DFT results

HISS predicts that a Si vacancy near the interface of nitrided SiO2 on the polar faces of 4H-SiC (0.6 Å into the 4H-SiC from interface 1, the Si face, (0001), of 4H-SiC against nitrided SiO2, at a site bonded to 3 C + 1 N) (remark: one site in one model; one charge is only metastable; the same calculation in HSE06 missed its lab check) has an E(-3/-4) − EV in terms of the 4H-SiC valence band edge of 4.06 eV.